{"compound": "slab model of the monoclinic HfO2 (010) surface (P21/c, free-standing, 6 cation layers)", "system": "each surface carrying 1 added H2O per 26 Å²", "method": "one-shot HSE06 on r2SCAN+rVV10 orbitals and geometries", "remark": "not checked against measurements", "E_rel w.r.t. monoclinic P21/c bulk and H2O(g) at 0 K [meV per cation]": 183.5}
{"compound": "slab model of the monoclinic ZrO2 (001) surface (P21/c, free-standing, 6 cation layers)", "system": "each surface carrying 1 added H2O per 27 Å²", "method": "PBEsol on r2SCAN+rVV10 geometries", "remark": "not checked against measurements", "E_rel w.r.t. monoclinic P21/c bulk and H2O(g) at 0 K [meV per cation]": 105.7}
{"compound": "freestanding Hf0.5Zr0.5O2 membrane with (100) faces and 6 cation layers, derived from the polar oIII polymorph (Pca2_1)", "system": "1 H2O adsorbed for every 26 Å² of each face, alternately stacked Hf and Zr planes, polar direction parallel to c", "method": "LDA on r2SCAN+rVV10 geometries", "remark": "not checked against measurements", "E_rel w.r.t. monoclinic P21/c bulk and H2O(g) at 0 K [meV per cation]": 120.7, "E_rel of the parent crystal (reference: bulk monoclinic P21/c) [meV per cation]": 43.3}